According to r²SCAN+U shifted to the HSE06 gap, Ca2CrO4Cl (Pbcm) has a refractive index for 589 nm light polarised parallel to the a-axis of 1.96, a real part of the refractive index for E ∥ b at 589 nm of 1.92 and a refractive index for 589 nm light polarised parallel to the c-axis of 1.94.